DFT results

Crystal, Case, Method, Remark, Result
amorphous indium gallium zinc oxide with an atomic ratio of In:Ga:Zn = 3:1:1, nearest metal to an H on metal at interstitial H (charge -1), LAK ΔSCF on r2SCAN geometries, "not checked against measurements; a learned potential made the glass; without the cell's charged background, about 0.2 eV higher per unit of positive charge; some sites include a lasting rearrangement of the glass; most sites probably have a lower form", "core-level Zn 2p binding-energy shift (relative to its element's mean in the defect-free film, mean over 11 sites where that is Zn) 0.07 eV; core-level Zn 2p binding-energy shift (relative to its element's mean in the defect-free film, lowest of 11 sites where that is Zn) -0.21 eV; core-level Zn 2p binding-energy shift (relative to its element's mean in the defect-free film, highest of 11 sites where that is Zn) 0.41 eV; core-level Zn 2p binding-energy shift (relative to its element's mean in the defect-free film, mean over the 7 sites where it's bonded to 3 O and 1 H) -0.01 eV; core-level Zn 2p binding-energy shift (relative to its element's mean in the defect-free film, mean over the 4 sites where it's bonded to 4 O and 1 H) 0.22 eV"
"gallium zinc oxide (amorphous, 1 Ga per 2 Zn)", "Zn atom (neighbours O at 1.91, 1.97, 1.98 and 2.04 Å; nearest metal Zn at 2.77 Å; 3.56 Å from the defect) at interstitial H (charge +1; as a hydroxyl; nearest metals Ga at 2.5 Å, Zn at 2.6 Å, Zn at 2.7 Å, Ga at 2.8 Å and Zn at 3.0 Å)", r2SCAN ΔSCF, "not checked against measurements; a learned potential made the glass; includes a lasting rearrangement of the glass; without the cell's charged background, about 0.2 eV higher per unit of positive charge", core-level Zn 2p binding-energy shift (relative to its element's mean in the defect-free film) -0.21 eV
amorphous Ga-Zn oxide (Ga:Zn = 5:1), "Zn atom (neighbours O at 1.91, 1.95, 1.99 and 2.03 Å; nearest metal Ga at 2.83 Å; 2.49 Å from the defect) at an O vacancy (charge +2; the missing O was bonded to 2 Ga and 1 Zn; nearest metals Ga at 2.0 Å, Ga at 2.1 Å, Zn at 2.5 Å, Ga at 3.6 Å and Zn at 3.7 Å)", HSE06 ΔSCF on r2SCAN geometries, "not checked against measurements; a learned potential made the glass; without the cell's charged background, about 0.2 eV higher per unit of positive charge", core-level Zn 2p binding-energy shift (relative to its element's mean in the defect-free film) 0.61 eV
amorphous In-Zn oxide (In:Zn = 1:1), "Zn atom (neighbours O at 1.85, 1.93 and 2.02 Å; H at 1.86 Å; nearest metal Zn at 2.84 Å; 1.86 Å from the defect) at an O vacancy holding one H (charge +1; as H on metal; the missing O was bonded to 1 In and 3 Zn; nearest metals In at 1.8 Å, Zn at 2.1 Å, Zn at 2.3 Å, Zn at 3.1 Å and Zn at 3.3 Å)", LAK ΔSCF on r2SCAN geometries, "not checked against measurements; a learned potential made the glass; includes a lasting rearrangement of the glass; without the cell's charged background, about 0.2 eV higher per unit of positive charge", core-level Zn 2p binding-energy shift (relative to its element's mean in the defect-free film) 0.16 eV
c-In2O3, "Hf replacing In complexed with Zn replacing In (HfIn–ZnIn), charge 0, on the In site with 6 O at 2.13 to 2.23 Å and the In site with 6 O at 2.18 Å, atom: Zn with 6 O at 2.11 to 2.34 Å, part of the defect", HSE06 ΔSCF on r2SCAN geometries, "such values missed their lab check, which had only other elements", core-level Zn 2p binding-energy shift (relative to Zn on In's site at charge -1) 0.52 eV
"indium zinc oxide (amorphous, 1 In per 5 Zn)", "Zn atom (neighbours O at 1.94, 1.96, 1.99 and 2.07 Å; nearest metal Zn at 2.76 Å; 2.83 Å from the defect) at interstitial H (charge +1; as a hydroxyl; nearest metals In at 2.5 Å, Zn at 2.5 Å, Zn at 2.6 Å, Zn at 2.8 Å and Zn at 2.8 Å)", LAK ΔSCF on r2SCAN geometries, "not checked against measurements; a learned potential made the glass; includes a lasting rearrangement of the glass; without the cell's charged background, about 0.2 eV higher per unit of positive charge", core-level Zn 2p binding-energy shift (relative to its element's mean in the defect-free film) 0.03 eV
amorphous indium gallium zinc oxide with an atomic ratio of In:Ga:Zn = 1:3:6, nearest metal to an H on metal at an O vacancy holding one H (charge -1; with two electrons trapped on metals), LAK ΔSCF on r2SCAN geometries, "not checked against measurements; a learned potential made the glass; without the cell's charged background, about 0.2 eV higher per unit of positive charge; some sites may ionize in a larger cell; some sites include a lasting rearrangement of the glass; most sites are probably less stable than at charge +1", "core-level Zn 2p binding-energy shift (relative to its element's mean in the defect-free film, mean over 16 sites where that is Zn) 0.07 eV; core-level Zn 2p binding-energy shift (relative to its element's mean in the defect-free film, lowest of 16 sites where that is Zn) -0.38 eV; core-level Zn 2p binding-energy shift (relative to its element's mean in the defect-free film, highest of 16 sites where that is Zn) 0.46 eV"
"gallium zinc oxide (amorphous, 1 Ga per 5 Zn)", "Zn atom (neighbours O at 1.90, 1.96, 1.96 and 2.01 Å; nearest metal Zn at 2.59 Å; 3.76 Å from the defect) at an O vacancy (charge +2; the missing O was bonded to 1 Ga and 2 Zn; nearest metals Ga at 2.4 Å, Zn at 2.7 Å, Zn at 2.7 Å, Zn at 2.7 Å and Zn at 2.8 Å)", HSE06 ΔSCF on r2SCAN geometries, "not checked against measurements; a learned potential made the glass; without the cell's charged background, about 0.2 eV higher per unit of positive charge", core-level Zn 2p binding-energy shift (relative to its element's mean in the defect-free film) 0.31 eV
amorphous Al2O3 on amorphous InGa3Zn2O8, Zn atom (bonded to 5 O at 2.00 to 2.27 Å; bonded to the added O; 5.8 Å into the amorphous InGa3Zn2O8 from the interface) at interstitial O (charge 0; 6.4 Å into the amorphous InGa3Zn2O8 from the interface) in a stack, HSE06 ΔSCF, atoms' shifts narrowly missed their lab check; one small model of the interface; includes a wider rearrangement of the stack; atoms move off their sites, core-level Zn 2p binding-energy shift (relative to the same atom without the defect) -0.11 eV
amorphous indium gallium zinc oxide with an atomic ratio of In:Ga:Zn = 1:1:4, "Zn atom (neighbours O at 1.95, 2.00, 2.00 and 2.13 Å; H at 1.86 Å; nearest metal Zn at 2.95 Å; 1.86 Å from the defect) at interstitial H (charge -1; as H on metal; nearest metals Zn at 1.9 Å, In at 1.9 Å, Zn at 2.2 Å, Zn at 2.5 Å and Zn at 3.2 Å)", HSE06 ΔSCF on r2SCAN geometries, "not checked against measurements; a learned potential made the glass; usually not the lowest form at this charge; includes a lasting rearrangement of the glass; without the cell's charged background, about 0.2 eV higher per unit of positive charge", core-level Zn 2p binding-energy shift (relative to its element's mean in the defect-free film) -0.27 eV
InGaZnO4 in the amorphous state, metal with a share of the trapped electrons at interstitial H (charge -1; with two electrons trapped on metals), HSE06 ΔSCF on r2SCAN geometries, "not checked against measurements; a learned potential made the glass; without the cell's charged background, about 0.2 eV higher per unit of positive charge; some sites may ionize in a larger cell; some sites aren't minima in HSE06; most sites include a lasting rearrangement of the glass; most sites are probably less stable than at charge +1", "core-level Zn 2p binding-energy shift (relative to its element's mean in the defect-free film, mean over 24 sites where that is Zn) -0.17 eV; core-level Zn 2p binding-energy shift (relative to its element's mean in the defect-free film, lowest of 24 sites where that is Zn) -1.06 eV; core-level Zn 2p binding-energy shift (relative to its element's mean in the defect-free film, highest of 24 sites where that is Zn) 0.32 eV; core-level Zn 2p binding-energy shift (relative to its element's mean in the defect-free film, mean over the 20 sites where it's bonded to 3 O) -0.22 eV"
amorphous SiO2 on amorphous InGaZnO4 (model 2), Zn atom (bonded to 4 O at 1.84 to 2.14 Å; 3.5 Å from the defect's centre; 1.6 Å into the amorphous InGaZnO4 from the interface) at an O vacancy with added H (charge +1; 0.1 Å into the amorphous SiO2 from the interface) in a stack, HSE06 ΔSCF, atoms' shifts narrowly missed their lab check; one small model of the interface; includes a wider rearrangement of the stack, core-level Zn 2p binding-energy shift (relative to the mean line inside the amorphous InGaZnO4 without the defect) 0.86 eV
amorphous indium gallium zinc oxide with an atomic ratio of In:Ga:Zn = 2:1:3, metal atom (of those within 4 Å) whose 1s level changes most at an O vacancy (charge +2), HSE06 ΔSCF on r2SCAN geometries, "not checked against measurements; a learned potential made the glass; without the cell's charged background, about 0.2 eV higher per unit of positive charge; some sites include a lasting rearrangement of the glass", "core-level Zn 2p binding-energy shift (relative to its element's mean in the defect-free film, lowest of 17 sites where that is Zn) -0.50 eV; core-level Zn 2p binding-energy shift (relative to its element's mean in the defect-free film, highest of 17 sites where that is Zn) 1.24 eV; core-level Zn 2p binding-energy shift (relative to its element's mean in the defect-free film, mean over the 5 sites where it's bonded to 3 O) 0.78 eV; core-level Zn 2p binding-energy shift (relative to its element's mean in the defect-free film, mean over the 11 sites where it's bonded to 4 O) 0.29 eV"
amorphous Al2O3/amorphous InGaZn4O7 heterostructure, Zn atom (bonded to 4 O at 1.89 to 2.21 Å; 2.1 Å from the defect's centre; 0.3 Å into the amorphous InGaZn4O7 from the interface) at an O vacancy (charge +2; 0.1 Å into the amorphous Al2O3 from the interface) in a stack, r2SCAN ΔSCF on HSE06 geometries, atoms' shifts narrowly missed their lab check; one small model of the interface; includes a wider rearrangement of the stack, core-level Zn 2p binding-energy shift (relative to the same atom without the defect) 1.28 eV
"indium zinc oxide (amorphous, 1 In per 3 Zn)", "Zn atom (neighbours O at 1.96, 1.99 and 2.04 Å; H at 1.67 Å; nearest metal Zn at 2.83 Å; 1.67 Å from the defect) at an O vacancy holding two H (charge 0; as two H on metals; the missing O was bonded to 4 Zn; nearest metals Zn at 1.7 Å, Zn at 2.0 Å, Zn at 2.5 Å, Zn at 3.1 Å and Zn at 3.4 Å)", r2SCAN ΔSCF, not checked against measurements; a learned potential made the glass; includes a lasting rearrangement of the glass, core-level Zn 2p binding-energy shift (relative to its element's mean in the defect-free film) 0.46 eV
"indium zinc oxide (amorphous, 1 In per 2 Zn)", "Zn atom (neighbours O at 1.83, 1.88 and 1.99 Å; nearest metal Zn at 2.88 Å; 2.19 Å from the defect) at an O vacancy (charge +2; the missing O was bonded to 2 In and 1 Zn; nearest metals In at 2.1 Å, Zn at 2.2 Å, In at 2.3 Å, Zn at 2.6 Å and Zn at 3.2 Å)", HSE06 ΔSCF on r2SCAN geometries, "not checked against measurements; a learned potential made the glass; without the cell's charged background, about 0.2 eV higher per unit of positive charge", core-level Zn 2p binding-energy shift (relative to its element's mean in the defect-free film) 1.11 eV
amorphous indium gallium zinc oxide with an atomic ratio of In:Ga:Zn = 1:4:1, "Zn atom (neighbours O at 1.92, 1.92 and 1.93 Å; H at 1.67 Å; nearest metal Zn at 2.62 Å; 1.67 Å from the defect) at an O vacancy holding two H (charge +2; as one H on metal and a hydroxyl; the missing O was bonded to 1 In, 1 Ga and 2 Zn; nearest metals Zn at 1.9 Å, Zn at 2.0 Å, Ga at 2.2 Å, In at 2.4 Å and Ga at 3.5 Å)", HSE06 ΔSCF on r2SCAN geometries, "not checked against measurements; a learned potential made the glass; the structure isn't a minimum in HSE06; without the cell's charged background, about 0.2 eV higher per unit of positive charge", core-level Zn 2p binding-energy shift (relative to its element's mean in the defect-free film) 0.46 eV
amorphous HfO2/amorphous InGaZn4O7 heterostructure, Zn atom (bonded to 3 O at 1.95 to 2.00 Å; 2.2 Å from the defect's centre; 1.5 Å into the amorphous InGaZn4O7 from the interface) at an O vacancy with added 2 H (charge +4; 0.5 Å into the amorphous InGaZn4O7 from the interface) in a stack, PBEsol ΔSCF on HSE06 geometries, atoms' shifts narrowly missed their lab check; one small model of the interface; includes a wider rearrangement of the stack; an unsure alignment; atoms move off their sites; the passivant doesn't stay bonded at the defect; the defect has rebonded away from its first site, core-level Zn 2p binding-energy shift (relative to the mean line inside the amorphous InGaZn4O7 without the defect) 0.67 eV; initial-state part of the Zn 2p shift (relative to the mean line inside the amorphous InGaZn4O7 without the defect) 0.60 eV; final-state (screening) part of the Zn 2p shift (relative to the mean line inside the amorphous InGaZn4O7 without the defect) 0.07 eV
amorphous In-Ga-Zn oxide (In:Ga:Zn = 1:3:2), "Zn atom (neighbours O at 1.91, 1.95, 1.97 and 2.12 Å; nearest metal Zn at 2.82 Å), defect-free, quenched sample 6", HSE06 ΔSCF on r2SCAN geometries, not checked against measurements; a learned potential made the glass, core-level Zn 2p binding-energy shift (relative to its element's mean in the defect-free film) 0.21 eV
amorphous In-Ga-Zn oxide (In:Ga:Zn = 1:1:2), "Zn atom (neighbours O at 1.95, 2.00 and 2.00 Å; H at 1.68 Å; nearest metal In at 3.03 Å; 1.68 Å from the defect) at an O vacancy holding two H (charge 0; as two H on metals; the missing O was bonded to 2 In and 2 Zn; nearest metals Zn at 1.8 Å, In at 2.2 Å, In at 2.4 Å, Zn at 2.6 Å and Ga at 3.3 Å)", LAK ΔSCF on r2SCAN geometries, not checked against measurements; a learned potential made the glass, core-level Zn 2p binding-energy shift (relative to its element's mean in the defect-free film) 0.21 eV
amorphous In-Ga-Zn oxide (In:Ga:Zn = 1:2:1), "Zn atom (neighbours O at 1.90, 1.93 and 1.94 Å; H at 1.62 Å; nearest metal Zn at 3.05 Å; 1.62 Å from the defect) at an O vacancy holding two H (charge 0; as two H on metals; the missing O was bonded to 2 In, 1 Ga and 1 Zn; nearest metals Zn at 2.1 Å, In at 2.2 Å, Ga at 2.3 Å, In at 2.4 Å and In at 3.3 Å)", LAK ΔSCF on r2SCAN geometries, not checked against measurements; a learned potential made the glass, core-level Zn 2p binding-energy shift (relative to its element's mean in the defect-free film) -0.44 eV
amorphous indium gallium zinc oxide with an atomic ratio of In:Ga:Zn = 4:1:1, "Zn atom (neighbours O at 1.95, 1.96, 1.97 and 2.00 Å; nearest metal In at 3.02 Å; 2.5 Å from the defect) at interstitial H (charge +1; as a hydroxyl; nearest metals Zn at 2.5 Å, In at 2.6 Å, In at 2.6 Å, In at 3.3 Å and Zn at 3.4 Å)", HSE06 ΔSCF on r2SCAN geometries, "not checked against measurements; a learned potential made the glass; without the cell's charged background, about 0.2 eV higher per unit of positive charge", core-level Zn 2p binding-energy shift (relative to its element's mean in the defect-free film) -0.26 eV
sphalerite ZnSe, "Se vacancy defect complexed with a Zn vacancy defect (VSe–VZn), charge -2, atom: Zn with 3 Se at 2.55 to 2.61 Å and 2 Zn at 2.89 Å, 1.8 Å from the defect", PBEsol ΔSCF on r2SCAN geometries, "such values missed their lab check, which had only other elements", core-level Zn 2p binding-energy shift (relative to the perfect crystal) -0.55 eV
"gallium zinc oxide (amorphous, 2 Ga per 1 Zn)", "Zn atom (neighbours O at 1.90, 1.98 and 2.04 Å; H at 1.72 Å; nearest metal Ga at 2.91 Å; 1.72 Å from the defect) at interstitial H (charge -1; as H on metal; nearest metals Zn at 1.7 Å, Zn at 1.7 Å, Ga at 2.5 Å, Ga at 3.1 Å and Ga at 3.3 Å)", HSE06 ΔSCF on r2SCAN geometries, "not checked against measurements; a learned potential made the glass; usually not the lowest form at this charge; includes a lasting rearrangement of the glass; without the cell's charged background, about 0.2 eV higher per unit of positive charge", core-level Zn 2p binding-energy shift (relative to its element's mean in the defect-free film) 0.16 eV